First-principles data

revPBE+D3(BJ) run on Al2In2PAs2Sb (Pmm2), Se_As center, 25% Se finished: theoretical HOMO-LUMO gap = 0.000 eV
rev-vdW-DF2 run on ordered HfS1.5Se0.5 (P3m1), P_S center (site 3 of 3), 1 in 12 finished: theoretical HOMO-LUMO gap = 0.000 eV
DFT (PBEsol) run on Ga2NAs (P-4m2), v_N^{×} center, 32-atom cell finished: theoretical HOMO-LUMO gap = 0.000 eV
PBEsol+D3(BJ) run on Ga2Al2AsSb3 (Pm), neutral Ga-on-Sb antisite (site 1 of 3), 32-atom cell finished: theoretical HOMO-LUMO gap = 0.000 eV
DFT-LDA run on LiSbTe2 (P-3m1), neutral Sb interstitial, 36-atom cell finished: theoretical HOMO-LUMO gap = 0.000 eV
r²SCAN+rVV10 run on Mo4SSe3Te4 (P3m1), As_Te center (site 4 of 4), 1 in 12 finished: theoretical HOMO-LUMO gap = 0.000 eV
HSE03 run on Ga5AlN6 (P3m1), Si_Ga center (site 2 of 5), 20% Si finished: theoretical HOMO-LUMO gap = 0.000 eV
DFT (PBE) run on carbon, N_C center in a sheet, 1 in 54 finished: theoretical HOMO-LUMO gap = 0.000 eV
DFT (PBE) run on In2CS (R3m), As substituting for C, 14.3% As finished: theoretical HOMO-LUMO gap = 0.000 eV
DFT-LDA run on GeBiSbTe4 (R3m), v_Sb^{×} center, 28-atom cell finished: theoretical HOMO-LUMO gap = 0.000 eV
r²SCANh run on BaSrHf2O6 (Cmmm), Fe_Hf center, 25% Fe finished: theoretical HOMO-LUMO gap = 0.000 eV, total spin magnetic moment of the cell = 4 Bohr magnetons, largest on-site spin moment = 3.732 Bohr magnetons
mBJ run on ordered SnS1.25Se0.75 (R3m), Sb_Sn center (next to 3 S and 3 Se), 25% Sb finished: theoretical HOMO-LUMO gap = 0.000 eV